| crystal | symmetry | theory | remark | result |
|---|---|---|---|---|
| cubic LaPo | No. 225 | DFT (r2SCAN) | - | electronic density of states near the Fermi level (within about 0.4 eV) 0.739 states/eV per atom; highest Γ-point phonon frequency of the simulation cell 127.2 1/cm |
| YCu | Pm-3m | rSCAN | - | electronic density of states near the Fermi level (within about 0.4 eV) 0.620 states/eV per atom |
| rhombohedral Nb2RuTi2 | No. 166 | DFT-LDA | - | electronic density of states near the Fermi level (within about 0.4 eV) 1.069 states/eV per atom |
| CrIr2 | Fmmm | DFT-LDA | - | electronic density of states near the Fermi level (within about 0.4 eV) 0.950 states/eV per atom |
| gamma''-NbNi3 | I4/mmm | hybrid DFT (HSE06) | - | electronic density of states near the Fermi level (within about 0.4 eV) 0.287 states/eV per atom |
| cubic Laves phase Co2Ti | - | DFT (r2SCAN) | - | electronic density of states near the Fermi level (within about 0.4 eV) 1.323 states/eV per atom |
| orthorhombic AlBa2Ge4Ni3 | No. 21 | DFT (r2SCAN) | - | electronic density of states near the Fermi level (within about 0.4 eV) 0.551 states/eV per atom; highest Γ-point phonon frequency of the simulation cell 315.1 1/cm |
| orthorhombic BiK2PbSb | No. 46 | SCAN | - | electronic density of states near the Fermi level (within about 0.4 eV) 0.465 states/eV per atom |
| Ca3Cu2O5 | Immm | DFT (PBEsol) | - | electronic density of states near the Fermi level (within about 0.4 eV) 0.191 states/eV per atom; modulus of rigidity (Hill average) 68.95 GPa; Young's modulus (Voigt–Reuss–Hill average) 175.2 GPa; Poisson's ratio (Voigt–Reuss–Hill average) 0.270; longitudinal sound velocity vl (polycrystalline) 6.928 km/s; vt (polycrystal) 3.888 km/s |
| Ba2Ca2GaSn | P-1 | DFT (PBEsol) | - | electronic density of states near the Fermi level (within about 0.4 eV) 0.766 states/eV per atom; modulus of rigidity (Hill average) 12.30 GPa; Young's modulus (Voigt–Reuss–Hill average) 31.03 GPa; highest Γ-point phonon frequency of the simulation cell 173.3 1/cm; ΔH_mix relative to BaCaGa (C2/m) and BaCaSn (C2/m) -5.937 meV per atom; Poisson's ratio (Voigt–Reuss–Hill average) 0.262 |
| HfNiGe | Pnma | DFT (PBEsol) | - | electronic density of states near the Fermi level (within about 0.4 eV) 0.397 states/eV per atom |
| monoclinic Mn3Ni6Pd2Pt | No. 12 | r²SCAN+rVV10 | - | electronic density of states near the Fermi level (within about 0.4 eV) 0.631 states/eV per atom; spin polarisation of the electronic states near the Fermi level -33.80 %; maximum site-projected spin moment 3.832 Bohr magnetons; ΔH_mix relative to MnPtNi2 (P4/mmm) and MnPdNi2 (P4/mmm) -1.768 meV per atom |
| tetragonal Al2Au4BiSb2Sn3 | No. 121 | DFT (PBEsol) | - | electronic density of states near the Fermi level (within about 0.4 eV) 0.400 states/eV per atom |
| monoclinic Al3MgZn2 | No. 10 | DFT (r2SCAN) | - | electronic density of states near the Fermi level (within about 0.4 eV) 0.319 states/eV per atom |
| rutile-type O2Ru | - | DFT-LDA | - | electronic density of states near the Fermi level (within about 0.4 eV) 0.650 states/eV per atom |
| CaNi2P2 | I4/mmm | DFT (PBEsol) | - | electronic density of states near the Fermi level (within about 0.4 eV) 0.499 states/eV per atom; highest Γ-point phonon frequency of the simulation cell 380.7 1/cm |
| tetragonal As2Rh3 | No. 115 | optPBE-vdW | - | electronic density of states near the Fermi level (within about 0.4 eV) 0.632 states/eV per atom |
| monoclinic P3S2TeY6 | No. 12 | optPBE-vdW | - | electronic density of states near the Fermi level (within about 0.4 eV) 0.349 states/eV per atom |
| SrGaSi | P-6m2 | WC | - | electronic density of states near the Fermi level (within about 0.4 eV) 0.372 states/eV per atom |
| tetragonal AlGa3Ru6W2 | No. 107 | DFT (r2SCAN) | - | electronic density of states near the Fermi level (within about 0.4 eV) 0.517 states/eV per atom; highest Γ-point phonon frequency of the simulation cell 324.8 1/cm |
| orthorhombic CdCu4O6Sr | No. 25 | PBEsol+D3(BJ) | - | electronic density of states near the Fermi level (within about 0.4 eV) 0.296 states/eV per atom |
| rock-salt ZrC | Fm-3m | MS2 | - | electronic density of states near the Fermi level (within about 0.4 eV) 0.146 states/eV per atom |
| monoclinic Bi5S12Ti2 | No. 12 | r²SCAN+rVV10 | - | electronic density of states near the Fermi level (within about 0.4 eV) 0.414 states/eV per atom |
| tetragonal AlAu4InSc6 | No. 139 | DFT-LDA | - | electronic density of states near the Fermi level (within about 0.4 eV) 0.806 states/eV per atom |
| InAlTe2 | C2/m | GAM | doubtful: it relaxed to a cell whose proportions differ from the given one's by over 8% | electronic density of states near the Fermi level (within about 0.4 eV) 0.184 states/eV per atom |
| triclinic MoNbW4 | No. 2 | DFT (r2SCAN) | - | electronic density of states near the Fermi level (within about 0.4 eV) 0.391 states/eV per atom |
| ZrTiTa2Ge2 | I4mm | DFT (r2SCAN) | - | electronic density of states near the Fermi level (within about 0.4 eV) 0.521 states/eV per atom; highest Γ-point phonon frequency of the simulation cell 265.5 1/cm |
| CsCl-type RuZr | - | DFT (PBEsol) | - | electronic density of states near the Fermi level (within about 0.4 eV) 0.382 states/eV per atom; modulus of rigidity (Hill average) 85.70 GPa; Young's modulus (Voigt–Reuss–Hill average) 224.9 GPa; elastic stiffness constant C11 358.4 GPa; elastic stiffness constant C12 119.6 GPa; elastic stiffness constant C44 68.48 GPa |
| MgHg3RhNi | C2/m | DFT (r2SCAN) | - | electronic density of states near the Fermi level (within about 0.4 eV) 0.405 states/eV per atom; modulus of rigidity (Hill average) 41.10 GPa; Young's modulus (Voigt–Reuss–Hill average) 107.5 GPa; highest Γ-point phonon frequency of the simulation cell 299.0 1/cm; ΔH_mix relative to Mg4RhNi (I422) and Hg4RhNi (I422) -40.33 meV per atom; Poisson's ratio (Voigt–Reuss–Hill average) 0.307 |
| hcp Al | No. 194 | DFT (r2SCAN) | - | electronic density of states near the Fermi level (within about 0.4 eV) 0.395 states/eV per atom |
| triclinic As2Ga3In3N2P2 | No. 1 | DFT-LDA | - | electronic density of states near the Fermi level (within about 0.4 eV) 0.084 states/eV per atom |
| orthorhombic LaPrPt10 | No. 71 | DFT (PBEsol) | - | electronic density of states near the Fermi level (within about 0.4 eV) 1.146 states/eV per atom; spin polarisation of the electronic states near the Fermi level 42.02 %; maximum site-projected spin moment 1.866 Bohr magnetons; ΔH_mix relative to PrPt5 (P6/mmm) and LaPt5 (P6/mmm) -1.582 meV per atom |